PBEsol predicts that polar orthorhombic ZrO2 (space group 29) with cation-site Ba at 3.12% and compensating O vacancies on 1.56% of the O sublattice ((111)-oriented film, ε = -1% (biaxial), one Zr31BaO63 special quasirandom structure, monodomain, x1 along the long cell axis, x3 along P referenced to fluorite) (remark: not checked against measurements) has an effective piezoelectric coefficient d33,f of a clamped film along the film normal of -3.51 pm/V.
PBE0-D3(BJ)/SMD//B3LYP-D4 predicts that the scission by aqueous HF2⁻ of the Hf–N bond in a Hf(OH)3-NHHf(OH)3 cluster modeling the oxidized surface of hafnium nitride (microsolvated by 3 extra waters, 1 mol/L etchant, metal binds the entering ligand first) (remark: this method missed its lab check; the change with temperature is unreliable; the metal has fewer neighbors than in many solids, so may react far more easily than its film; the metal may hold too few waters; ωB97M-V's barriers on metals are below measured ones; forms with a further bridge, which can be much lower, were left out) has a log10 of the reaction rate per bond in 1/s from the Eyring equation at 80 °C with 1 M etchant of -0.1.
HSE06 on r2SCAN geometries gives an O atom (bonded to 1 In and 2 Ga; 3.94 Å from the defect) at interstitial H (charge -1; as H on metal; nearest metals In at 1.7 Å, Ga at 1.9 Å, Zn at 2.9 Å, Ga at 3.0 Å and Ga at 3.2 Å) in a-InGaZnO (In:Ga:Zn = 3:1:2) (remark: such values missed their lab check; a learned potential made the glass; usually not the lowest form at this charge) a C_Q(¹⁷O) of 4.91 MHz.
scalar-relativistic r2SCAN predicts that an isolated pair of neutral Si and Te atoms (lowest electronic state found, the interaction energy over the bare nuclei's repulsion) (remark: not checked against measurements) has a Coulomb screening factor for atoms 0.25 Å apart of 0.185, a Coulomb screening factor for atoms 0.3 Å apart of 0.148, a Coulomb screening factor for atoms 0.35 Å apart of 0.120, a Coulomb screening factor for atoms 0.4 Å apart of 0.0964, a Coulomb screening factor for atoms 0.45 Å apart of 0.0785 and a Coulomb screening factor for atoms 0.5 Å apart of 0.0648.
transition-state theory on ωB97M-V//PBE0-D3(BJ) predicts that the gas-phase reaction Hf(nPr)(NMe2)3 → HfH(NMe2)3 + propene (remark: not checked against measurements) has a log10 k∞ (s⁻¹) at 200 °C of -2.5, a log10 k∞ (s⁻¹) at 300 °C of 0.3 and a log10 k∞ (s⁻¹) at 400 °C of 2.2.
CCSD(T)//ωB97X-D3(BJ) gives gaseous AlCl2(NCO) (name: dichloro(isocyanato)aluminium) (remark: not checked against measurements) a vertical ionization energy of 11.51 eV, an adiabatic ionization potential of 11.06 eV, an adiabatic electron affinity of 1.41 eV and a VDE (anion) of 2.71 eV.
RPBE on rescaled rev-vdW-DF2 geometries gives the Cu_Si defect 1.4 Å beneath the Si-terminated MnP-type RhSi(011) surface (b < a < c setting) (remark: the same calculation in rev-vdW-DF2 missed its lab check on pure metals) a substitution energy of Cu for Si relative to bulk Cu and bulk Si of 2.30 eV and an impurity segregation energy, E(this site) − E(same site type 4.2 Å deep) of -0.09 eV.
RPBE on r2SCAN+rVV10 geometries gives one Rh atom on free-standing monolayer 1H-MoSe2 with two neighbouring empty Se columns (remark: not checked against measurements; leaving the opening costs more) an out-of-plane migration barrier through the layer from the landing site of 0.36 eV.